Calculated properties

Zn3MgS2Se2 (R3m, #160) | evGW0@r²SCAN | calculated band gap: 3.10 eV
HfZrB4 (hafnium zirconium boride) (Pmmm, #47), 1/1 SL | DFT (LDA) | density of states within about 0.4 eV of the Fermi energy: 0.099 states/eV per atom